DFT results

Crystal; Space group; Case; Theory; Remark; Result
4H-silicon carbide; -; Re substitutional on Si (ReSi), 4H polytype, charge +1, spin 1, on the quasi-cubic site of Si, about C3v symmetry, nucleus: Si with 4 C at 1.88 to 1.90 Å, 3.16 Å from the atom with the most spin, mean of 9 alike; DD-PBE0 on HSE06 geometries; -; net spin on the atom (in its Voronoi cell) 0.024 electrons
polar orthorhombic hafnium oxide; Pca21; H-Ta pair (H_i–Ta_Hf), charge -1, spin 1/2, about C1 symmetry, nucleus: Ta with 1 H at 1.82 Å and 7 O at 2.02 to 2.73 Å, part of the defect and with the most spin; HSE06; the electron may be partly the host's own; "net spin on the atom (in its Voronoi cell) 0.674 electrons; net s spin on the atom (in its PAW sphere) 0.111 electrons; net d spin on the atom (in its PAW sphere) 0.674 electrons; net f spin on the atom (in its PAW sphere) 0.001 electrons"